{"formula": "Pt2TeI2", "sg": "I-4m2, no. 119", "case": "temperature: 300, doping: 19", "xc": "r2SCAN's bands with HSE06's correction to the gap (with spin-orbit coupling)", "calculated E_g with SOC (negative values indicate band overlap) [eV]": 1.21}